r2SCAN+rVV10 run on La6WO12 (R-3) finished: V/N = 15.9 Å³/atom
an optimally tuned hybrid (PBE-based) run on SrNdInO4 (#107) (remark: 4f levels left out) finished: computed optimally tuned hybrid-functional separation between the lowest direct gap and the fundamental gap = 0.73 eV, optimally tuned short-range exact-exchange fraction = 22.8 %, ⟨r²⟩ − ⟨r⟩² of the Wannier function used for tuning = 1.75 Å²
r2SCAN run on chalcopyrite AuInTe2 finished: shear modulus G = 16 GPa, Young's modulus of elasticity = 44 GPa
r2SCAN run on Sr3Zr2O7 (001) surface (#139) finished: E_vac − E_VBM = 4.53 eV
r2SCAN run on Sc3Cu4Ga4 (Immm) finished: net magnetic moment μ = 0.00 Bohr magnetons per atom
HSE06 run on Cd2Sn2Sb3As (#5), temperature: 300 finished: Γ_4ph/Γ_total of heat-carrying modes (300 K, BTE, HSE06) = 14.5 %, phonon mean free path at 50% cumulative lattice thermal conductivity at 300 K (BTE, HSE06) = 213.6 nm
r2SCAN run on Pr2Ni (C2/m) (remark: 4f moments left out) finished: net magnetic moment μ = 0.15 Bohr magnetons per atom
AMSET without the carriers' screening of phonons (r2SCAN's bands fitted to HSE06's, with spin-orbit coupling) run on Mg4CdTe5 (#156) finished: μe (n = 10¹⁹ cm⁻³, 900 K, AMSET) = 29 cm2/V·s
Boltzmann transport at a constant relaxation time (r2SCAN's bands fitted to HSE06's, with spin-orbit coupling) run on K2ThS3 (C2/m), temperature: 600, bands: hse06, doping: 19 finished: Seebeck coefficient at 600 K and an electron concentration of 10¹⁹ cm⁻³ in the constant relaxation time approximation = -455 uV/K, electron conductivity effective mass at 600 K and a carrier concentration of 10¹⁹ cm⁻³ = 0.96 mₑ, Fermi surface complexity factor at an electron concentration of 10¹⁹ cm⁻³ and 600 K = 2.4, n-type PF_max (600 K, τ = 10 fs) = 26.6 μW/(cm K²), best-axis power factor S²σ at optimal electron doping at 600 K for a relaxation time of 10 fs = 31.5 μW/(cm K²), ratio of the maximum n-type power factor along the best axis to the worst-axis power factor at the same carrier concentration and 600 K = 1.4
HSE06 run on K2HfO3 (#193) finished: computed band-gap energy = 5.77 eV
r2SCAN run on Zn2SiTe4 (#62) finished: shear modulus G = 18 GPa, Young's modulus of elasticity = 44 GPa
r2SCAN+rVV10 run on Mg2Ge3O8 (#12) finished: shear modulus G = 62 GPa, Young's modulus of elasticity = 164 GPa
HSE06 run on AlGeSe (R-3m) finished: computed band-gap energy = 1.38 eV
r2SCAN+U run on LaMnGaO5 (100) surface (#55) finished: surface energy = 1.26 J/m²
r2SCAN+rVV10 run on CdIn2GeN4 (Pmn21) finished: heat of formation = -0.15 eV/atom
r2SCAN run on AlGeP (P3m1) finished: high-frequency dielectric constant ε∞ (r2SCAN) = 9.79